Calculations on dimanganese nitride (Mn2N) (Pbcn, No. 60) (alternating spin-up and spin-down (100) planes) with optPBE-vdW yield a density of states within about 0.4 eV of the Fermi level of 1.413 states/eV per atom, a largest spin moment on one atom of 0.000 μB and an energy relative to the ferromagnetic start of 103.0 meV per Mn atom. Experimentally, Mn2N (ξ-Fe2N type, Pbcn) has an ordered moment of 1.4 μB (for Mn, 230 K, neutron diffraction). Calculations on WSbBi (C2/m) with optB88-vdW yield a density of states within about 0.2 eV of the Fermi level of 0.474 states/eV per atom. With DFT (LDA), we obtain for O6Si2Ti (C2, No. 5) a volume of 12.7 Å³ per atom. Calculations on cubic double perovskite CrO6Sr2Ta (spin-restricted) with DFT (r2SCAN) yield a volume of 12.1 Å³ per atom. Calculations on F6NNaRb2 (Fm-3m, No. 225) with PET-MAD-S 1.6 (machine-learned potential) yield a volume of 13.9 Å³ per atom. With SCAN+rVV10, we obtain for AgCuNi8Sn2 (P3m1, No. 156) (remark: doubtful: it includes the strain energy of another functional's geometry) a formation energy of 0.09 eV per atom. With DFT (PBEsol), we obtain for AsCoCu (P4/nmm, No. 129) a volume of 12.8 Å³ per atom. Calculations on CuCo2Al3 (I4/mmm) (+4.5% shear strain between [100] and [001]) with hybrid DFT (HSE06) yield a calculated band gap of 0.00 eV. Calculations on CdMgO5Zn3 (P1, No. 1) (uniaxial strain ε = +1.2% along [010]) with hybrid DFT (HSE06) yield a longest distance from O to its first shell of neighbours of 2.199 Å and a mean transverse strain of -0.431 %. With DFT (PBEsol), we obtain for F3In2 (C2/m, No. 12) a hole mass (harmonic mean over directions) of 0.787 m_e. Calculations on AgAu6In2 (C2/m, No. 12) with hybrid DFT (HSE06) yield a density of states within about 0.2 eV of the Fermi level of 0.205 states/eV per atom. With DFT (r2SCAN), we obtain for CrMo2N5W2 (P3m1, No. 156) a density of states within about 0.4 eV of the Fermi level of 0.653 states/eV per atom.